Computed values

FeBi2F8 in C2/m; r2SCAN+U+rVV10; splitting between the top valence band and the next same-spin band: 1.77 eV
Ag3Gd2CsSe5 in Cmcm; r2SCAN+rVV10; splitting between the top valence band and the next same-spin band: 0.03 eV